According to r2SCAN, Ca2AgGaTe4 (I-42m) has a theoretical E$_{gap}$ of 1.6 eV.

At the LDA level, Ca2ZnAl (Cmcm) shows a formation energy of -0.3 eV/atom.

According to HSE06, Fe$_{5}$W (P-62m) (remark: without LO-TO splitting) has a maximum zone-center phonon frequency (no LO-TO splitting) of 313 1/cm.

At the MACE-MPA-0 (machine-learned potential) level, Sc$_{2}$AsSe (P4/mmm) (remark: without LO-TO splitting) shows a maximum zone-center phonon frequency (no LO-TO splitting) of 231 1/cm.